DFT results

r2SCAN+rVV10 run on bare monoclinic HfO2(-111), C atom (in C2H5S; bonded to 2 H, C and S) of reacted EtSH (split into C2H5S (on Hf) and H (on O)), coverage 0.76 per nm² (remark: other products may be lower) finished: C–H bond length = 1.09 Å, bond distance R(C–C) = 1.52 Å, C–S bond length = 1.83 Å, vertical distance above the highest heavy atom of the adsorbate-free surface = 2.3 Å
unimolecular rate theory on CCSD(T)//PBE0-D3(BJ) run on gaseous Al(CH2CHCH2)(C2H5)2, 10 Pa in 100 Pa of N2 (remark: the same calculation in ωB97M-V missed its lab check on main-group rates) finished: log10 of an upper bound on the total one-step unimolecular decomposition rate in s⁻¹ at 100 °C = -6.2, log10 of an upper bound on the total one-step unimolecular decomposition rate in s⁻¹ at 200 °C = -2.1, log10 of an upper bound on the total one-step unimolecular decomposition rate in s⁻¹ at 300 °C = 0.5, log10 of an upper bound on the total one-step unimolecular decomposition rate in s⁻¹ at 400 °C = 2.4, minimum possible temperature for the overall single-step unimolecular decomposition rate to reach 0.01 s⁻¹ = 205 °C
HSE06 ΔSCF on r2SCAN geometries run on amorphous In-Ga-Zn oxide (In:Ga:Zn = 2:3:1), O atom (neighbours Ga at 1.90 Å (which has 3 O), Ga at 1.93 Å (5 O), In at 2.32 Å (3 O), In at 2.33 Å (5 O); 2.24 Å from the defect) at an O vacancy holding one H (charge -1; as H on metal; the missing O was bonded to 2 In and 1 Ga; nearest metals Ga at 1.8 Å, In at 2.2 Å, In at 2.2 Å, Ga at 3.4 Å and In at 3.5 Å) (remark: not checked against measurements; a learned potential made the glass; it may ionize in a larger cell; metals trap two of the electrons, and in HSE06 such forms are almost never as stable as charge +1; includes a lasting rearrangement of the glass; without the cell's charged background, about 0.2 eV higher per unit of positive charge) finished: O 1s chemical shift in binding energy, referenced to the average of all O sites in the defect-free film = 0.48 eV
HSE06 hybrid DFT run on α-quartz silicon(IV) oxide (P3221), vacancy–zirconium defect pair (v_Si–Zr_Si), charge -1, spin 1/2, about C1 symmetry, nucleus: O with 1 O at 1.32 Å and 1 Si at 1.71 Å, 1.32 Å from the atom with the most spin finished: isotropic ¹⁷O HFCC = -29.5 MHz, anisotropic ¹⁷O hyperfine coupling constant b (A∥ = a + 2b) = -56.2 MHz, quadrupolar coupling constant χ of oxygen-17 = -13.6 MHz, asymmetry of the EFG tensor = 0.32, Voronoi spin population of the atom = 0.300 electrons, PAW-sphere s spin population of the atom = 0.005 electrons
a mean-field microkinetic model on r2SCAN+rVV10//rev-vdW-DF2 (worse than guessing on published processes) run on thermally activated (plasma-free) ALD of RuAl on RuAl(100) with Al termination, exposures in the order RuH2(PF3)4, Al(CH3)2Cl, H2, doses: 10 Pa for 2 s then 100 Pa for 10 s then 100 Pa for 10 s, with 5 s purges (remark: this model missed its lab check; growth from the precursor alone may be false; the cycles deposit an excess of the co-reactant's metal, with solid AlP favoured; the co-reactant alone keeps depositing its own metal; the precursor alone deposits more if its residues can form a compound) finished: net Al GPC at 400 °C = 98 atoms/nm², net Ru GPC at 400 °C = 0.024 atoms/nm²
LAK on r2SCAN geometries run on a-InGaZnO (In:Ga:Zn = 5:1:6), O atom (bonded to 1 In, 1 Ga and 1 Zn; 2.95 Å from the defect) at an O vacancy (charge 0; the missing O was bonded to 2 In and 2 Zn; nearest metals In at 1.4 Å, Zn at 2.2 Å, Zn at 2.6 Å, Zn at 2.6 Å and In at 2.7 Å) (remark: such values missed their lab check; a learned potential made the glass) finished: ¹⁷O quadrupole coupling C_Q (eQV_zz/h) = 4.72 MHz
HSE06+rVV10 on r2SCAN+rVV10 geometries run on Ta on free-standing 1L h-BN with an H-passivated single-ring hexavacancy, one H on each of its 6 edge atoms, where it lands, in a periodic sheet of 72 atoms finished: highest occupied molecular orbital (HOMO) energy with respect to the vacuum on the atom's side of the sheet = -4.30 eV, LUMO energy referenced to vacuum at the atom-bearing face = -2.24 eV
r2SCAN meta-GGA run on wurtzite beryllium monoxide, substitutional hafnium impurity at the beryllium site, charge +2 (remark: rough, as an atom is too loosely held to be harmonic) finished: Hf–O bond-stretching force constant (3 nearest O neighbours) = 24.7 eV/Å², spring constant along the line from hafnium to the 4th closest oxygen atom = 19.2 eV/Å²
r2SCAN+rVV10 run on OH adsorbed on the bare (111) facet of Pt, coverage 0.94 per nm², intact (remark: the program warned about an electronic state) finished: substrate deformation energy E_def,sub = 0.24 eV, deformation energy of the adsorbate = 0.00 eV, interaction energy of adsorbate and substrate frozen in their adsorbed geometries = -2.57 eV, non-local van der Waals contribution to the adsorption energy = -0.14 eV, zero-point vibrational energy difference upon adsorption = 0.14 eV, highest harmonic wavenumber of the adsorbate = 3685 cm^-1
transition-state theory on rev-vdW-DF2//r2SCAN+rVV10 run on clean (110) surface of tungsten, reaction HfCpCl3 → Hf(C5H5)Cl2* + Cl* (HfCpCl3 = trichloro(cyclopentadienyl)hafnium) at a full inhibitor layer of acetic acid (bound by AcOH → C2H3O2* + ½ H2; 7.4 per nm²), less one molecule per cell,, 1.48 nm² cell, gas at 10 Pa (remark: not checked against measurements; a product has no bond to the surface, and might desorb; its electronic state is in doubt; the inhibitors move aside, over an unknown barrier; the product can fall back, so it assumes a further step that takes 1 s; with estimated vibrations) finished: lg(r_net / s⁻¹) per site, competing pathways excluded, T = 150 °C = -33.2, lg(r_net / s⁻¹) per site, competing pathways excluded, T = 250 °C = -29.7, lg(r_net / s⁻¹) per site, competing pathways excluded, T = 350 °C = -27.3
r2SCAN ΔSCF on HSE06 geometries run on SiO2/Si(110), O atom (bonded to 2 Si at 1.62 to 1.67 Å with an angle of 128°; 5.7 Å from the defect's centre; 1.0 Å into the amorphous SiO2 from the interface) at interstitial H (charge -1; 4.5 Å into the Si from the interface) in a stack (remark: atoms' shifts narrowly missed their lab check; one small model of the interface) finished: O 1s binding energy shift with respect to the same atom without the defect = -0.30 eV
transition-state theory on rev-vdW-DF2//r2SCAN+rVV10 run on clean (111) surface of copper, pentanenitrile adsorbed, 0.88 nm² cell, gas at 10 Pa (remark: this method missed its lab check on desorption) finished: log10 θeq of the intact molecule at 250 °C, neglecting reactions = -6.7
B2GP-PLYP-D3(BJ)//ωB97X-D3(BJ) run on the gas-phase dissociation MoBr5 → MoBr4 + Br (remark: not checked against measurements) finished: bond strength (BDE, 0 K) = 1.55 eV
PBEsol ΔSCF on HSE06 geometries run on amorphous SiO2 on β-Ga2O3(-201), Si atom (bonded to 4 O at 1.61 to 1.64 Å; 5.1 Å into the amorphous SiO2 from the interface) in a stack (remark: atoms' shifts narrowly missed their lab check; one small model of the interface; the frozen core made Si's shifts 12% too large in test molecules) finished: ΔBE(Si 2p) vs. the amorphous SiO2 interior mean = 0.06 eV, initial-state contribution to the Si 2p core-level shift relative to the mean line inside the amorphous SiO2 = 0.06 eV, Si 2p binding-energy shift due to final-state effects (reference: average line inside the amorphous SiO2 film) = 0.00 eV
transition-state theory on RPBE//r2SCAN+rVV10 run on Si(001) 2×1 surface, H-terminated away from the reaction site, with one Ge atom immediately beneath the site, reaction Si2H6(g) → SiH3* + SiH3* (dissociative adsorption) at the two atoms of one dimer (bare Si and bare Si), 2.36 nm² cell (remark: r2SCAN+rVV10 missed its lab check on barriers) finished: decadic logarithm of the rate per available site in 1/s, from the gas phase over the barrier, at 1 Torr and 400 °C = -5.5, decadic logarithm of the rate per available site in 1/s, from the gas phase over the barrier, at 1 Torr and 600 °C = -3.8, decadic logarithm of the rate per available site in 1/s, from the gas phase over the barrier, at 1 Torr and 800 °C = -2.7, decadic logarithm of the rate per available site in 1/s, from the gas phase over the barrier, at 1 Torr and 1000 °C = -1.9
B2GP-PLYP-D3(BJ)//ωB97X-D3(BJ) run on gaseous TeO2Cl, name: chlorodioxotellurium (remark: not checked against measurements) finished: vertical ionization potential = 10.88 eV, first adiabatic ionization energy (cation relaxes to a rearranged structure) = 9.23 eV, vertical electron affinity (VEA) = 4.25 eV, vertical detachment energy (VDE) of the anion = 4.73 eV
ωB97M-V//ωB97X-D3(BJ) run on gas-phase dissociation CoCp(N2)⁺ → CoCp + N2⁺ (remark: not checked against measurements) finished: dissociation energy at 0 K = 10.06 eV
HSE06 (partly with r2SCAN force constants) + T-matrix and Boltzmann transport run on rhombohedral IGZO (ZnInGaO4) (R3m), substitutional nitrogen impurity at the oxygen site, ordered model, (3 Ga + 1 Zn)-coordinated O site, charge -1, no free-carrier scattering, 1e20 defects/cm³ (remark: the same calculation in r2SCAN missed its lab check on dopants that give free carriers; the defect's scattering is probably a little low; the real, disordered material conducts heat much less well) finished: average defect scattering rate of 0.5 THz phonons from the force-constant difference alone = 0.0054 ns⁻¹, average defect scattering rate of 1 THz phonons from the force-constant difference alone = 0.079 ns⁻¹, average defect scattering rate of 1.5 THz phonons from the force-constant difference alone = 0.40 ns⁻¹, average defect scattering rate of 2 THz phonons from the force-constant difference alone = 1.8 ns⁻¹, average defect scattering rate of 3 THz phonons from the force-constant difference alone = 18 ns⁻¹, average defect scattering rate of 4 THz phonons from the force-constant difference alone = 16 ns⁻¹
optB88-vdW//rev-vdW-DF2 run on orthorhombic nickel monosilicide (NiSi) (Pnma), (001) facet, outer planes as cut: Ni/Ni/Si/Si at depths of 0.0/0.7/1.3/2.2 Å, axes: 5.2 × 3.4 × 5.6 Å (remark: not checked against measurements) finished: vacuum work function = 4.5 eV; vs lab value: NiSi (Pnma): work function 4.82 eV
r2SCAN meta-GGA run on a-InGaZnO (In:Ga:Zn = 2:1:3), Ga atom (bonded to 5 O; 3.15 Å from the defect) at an O vacancy holding two H (charge +2; as one H on metal and a hydroxyl; the missing O was bonded to 1 In and 3 Zn; nearest metals Zn at 1.7 Å, Zn at 2.2 Å, Zn at 2.2 Å, In at 2.5 Å and Zn at 3.0 Å) (remark: not checked against measurements; a learned potential made the glass; without the cell's charged background, about 0.2 eV higher per unit of positive charge; with the core hole its sign may differ) finished: initial-state ΔBE(Ga 1s) vs. the Ga mean in the defect-free film = -0.17 eV, initial-state Ga 1s core-level shift (CLS) from the same atom's binding energy in the pristine structure = 0.07 eV
LDA on PBEsol geometries run on OsSi (Pm-3m), antisite disorder, long-range order parameter 0.75, where 1 is ordered and 0 random (remark: run without spin, though such a defect may be magnetic; the lattice partly rebuilt itself on relaxing) finished: density of states at the Fermi level = 0.27 states/(eV atom), total energy per atom referenced to the perfect lattice = 0.222 eV atom⁻¹
LC-ωPBE-D3(BJ)/SMD//B3LYP-D4 run on Si(NH2)F2-N(SiH3)2 + H3O⁺ acid hydrolysis reaction in water (Si–N cleavage, silicon nitride cluster model), 3 further explicit waters, etchant at 1 mol/L, associative path (remark: this method missed its lab check) finished: Gibbs free energy of association of the separated reactants into the reactant complex at 25 °C = 27.9 kJ/mol, relative Gibbs energy of TS1 (Si-O formation, 25 °C, separated reactants taken as zero) = 38.6 kJ/mol, Gibbs free energy of the first intermediate (adduct) relative to the separated reactants at 25 °C = -2.8 kJ/mol, Gibbs free energy change from the separated reactants to the second intermediate, an adduct, at 25 °C = -1.4 kJ/mol, ΔG(TS3, H transfer) vs. separated reactants at 25 °C = 11.8 kJ/mol, ΔG(separated reactants → adduct IM3) at 25 °C = -9.2 kJ/mol
DFT (PBEsol) run on rhodium vacancy on the (111) face of fcc rhodium, ideal cut (remark: not checked against measurements) finished: ΔEf (bulk reference) = 1.40 eV
r2SCAN+rVV10 run on monoclinic (P21/c) HfO2 with La on 12.5% of the cation sites and W on 6.25% of the cation sites, stress-free, one quasi-random Hf26La4W2O64 cell (remark: the monoclinic phase is strongly distorted) finished: monoclinic cell angle = 96.4 degrees, volume per cation site = 36.20 Å3
rev-vdW-DF2 run on *AlH2Cl → *AlHCl + *H on the Al/Co-terminated CoAl(110) facet (remark: this method missed its lab check) finished: energy barrier for the surface reaction from the adsorbed initial state = 0.00 eV, TS energy vs. gas-phase reactant = -3.53 eV
r2SCAN meta-GGA run on near-interface N dangling bond back-bonded to two Si for Si3N4 on polar GaN faces, 2.4 Å into the amorphous Si3N4 from interface 2, the N face, (000-1), of GaN against Si3N4, total charge +1, reaction: N-H + H on an anion → bare N + H2 (remark: one path at one site in one model; not checked against measurements) finished: reaction energy, ΔE = 2.07 eV
r2SCAN meta-GGA run on amorphous Ga2O3, Ga atom (with a share of the trapped electrons; neighbours O at 1.88, 1.97 and 1.99 Å; nearest metal Ga at 2.67 Å; 1.55 Å from the defect) at an O vacancy (charge 0; the missing O was bonded to 3 Ga; nearest metals Ga at 1.5 Å, Ga at 1.6 Å, Ga at 2.2 Å, Ga at 3.4 Å and Ga at 3.5 Å) (remark: such values missed their lab check; a learned potential made the glass) finished: ⁷¹Ga quadrupole coupling constant (C_Q) = -26.7 MHz, asymmetry ηQ of the quadrupole coupling tensor = 0.37
transition-state theory on rev-vdW-DF2//r2SCAN+rVV10 (no better than guessing on published processes) run on bare Cu(111) versus amorphous Al2O3 with 7.2 OH per nm², initial uptake of trimethylaluminium with no inhibitor, precursor at 10 Pa (remark: this method missed its lab check on sticking probabilities; first steps on ideal surfaces, not a film's selectivity; one patch of a glass that a learned potential made; the limits are for a further step that takes 1 s or no time; the slab has a lower form; this approach missed its lab check on selectivity; uptake on Cu(111) may be too high) finished: lower bound on log10(r_uptake on Cu(111) / r_uptake on Al2O3) at 150 °C = -7.6, lower bound on log10(r_uptake on Cu(111) / r_uptake on Al2O3) at 250 °C = -7.1, lower bound on log10(r_uptake on Cu(111) / r_uptake on Al2O3) at 350 °C = -6.6, log10(uptake rate on Cu(111) / uptake rate on Al2O3) at 150 °C, upper limit = 0.0, log10(uptake rate on Cu(111) / uptake rate on Al2O3) at 250 °C, upper limit = -0.1, log10(uptake rate on Cu(111) / uptake rate on Al2O3) at 350 °C, upper limit = -0.5
ωB97X-D3(BJ) run on gaseous SiF2(NEt2)⁻, singlet, anion of: (diethylamido)difluorosilicon finished: zero-point energy EZP = 3.918 eV
detailed balance with unit sticking on RPBE//rev-vdW-DF2 run on TiCl3 adsorbed on Si-terminated TiSi(210) (axes b < c < a) (remark: the same calculation in rev-vdW-DF2 missed its lab check on binding energies) finished: base-10 logarithm of the desorption rate constant in s⁻¹ at 200 °C = 0.0, base-10 logarithm of the desorption rate constant in s⁻¹ at 300 °C = 3.2, base-10 logarithm of the desorption rate constant in s⁻¹ at 400 °C = 5.3
r2SCAN on HSE06 geometries run on zinc monoxide (ZnO), vacancy–vacancy defect pair (v_O–v_O), charge +1, spin 1/2, about C1 symmetry, nucleus: O with 4 Zn at 1.95 to 1.99 Å, 1.95 Å from the atom with the most spin (remark: this charge is never the stable one) finished: quadrupolar coupling constant χ of oxygen-17 = -0.80 MHz, Voronoi spin population of the atom = 0.025 electrons
r2SCAN+rVV10 run on hydrogen-passivated Si(100)-2×1 surface with one hydrogen atom on each dimer atom, etch step (*Si)2(*SiH)SnF + HF(g) + H2O(g) → (*Si)2SnF2 + *SiH2 + H2O(g) (HF breaking the Sn-Si dimer bond, with H2O as the proton's relay; Sn in place of the reacting Si atom), 1.18 nm² cell (remark: this method missed its lab check on barriers) finished: activation energy from the adsorbed state = 1.32 eV, ΔETS vs. isolated reactants = 0.20 eV, ΔE‡_rev (adsorbed products → TS) = 1.22 eV